Simulation summary

monoclinic AcNa2S2Te2Y (space group P2/m) by DFT-r2SCAN (remark: doubtful: the cell and its end members may not have kept one structure) -> energy of mixing from Na2AcYS4 and Na2AcYTe4 in the P2/m structure 78.19 meV/atom